Computed values

1. gas-phase dissociation LaEt2(NH2)⁺ → LaEt2⁺ + NH2: ωB97M-V//ωB97X-D3(BJ) (remark: not checked against measurements) D(0 K) 2.18 eV
2. gas-phase dissociation Y(iPr-fmd)3⁺ → Y(iPr-fmd)2⁺ + iPr-fmd, iPr-fmd: N,N'-diisopropylformamidinato: ωB97M-V//ωB97X-D3(BJ) (remark: not checked against measurements) D(0 K) 2.53 eV